Formula & Symmetry & Method & Result \\
\hline
Sc2ZrZn & P4/mmm & r2SCAN & imaginary part of the interband dielectric function at 3 eV 12; imaginary part of the interband dielectric function at 5 eV 5.4 \\
GaGePt & F$\bar{4}$3m, no. 216 & r2SCAN & imaginary part of the interband dielectric function at 0.5 eV 28; imaginary part of the interband dielectric function at 0.75 eV 19; imaginary part of the interband dielectric function at 1 eV 18; imaginary part of the interband dielectric function at 1.25 eV 18; imaginary part of the interband dielectric function at 1.5 eV 17; imaginary part of the interband dielectric function at 2 eV 15 \\